Computed values

| formula | symmetry | case | functional | EA [eV] |
|---|---|---|---|---|
| tetragonal Ga2AlAs2Sb(100) surface | I-4m2, No. 119 | 4.2 Å film | PBE+D3(BJ) | 3.93 |